Calculated properties

Sn₂SrBa₃O₈ (space group Cm) by PBE0 (remark: doubtful: it includes the strain energy of another functional's geometry) => energy of mixing ΔE_mix (reference states: Sr₂SnO₄ and Ba₂SnO₄, both in space group Cmce) 9.480 meV per atom